## HfAs [R3m], neutral vacancy on the Hf sublattice (V_Hf) (site 1 of 2), 28 atoms/cell
HISS results
electronic density of states near the Fermi level (within about 0.4 eV): 0.322 states/eV per atom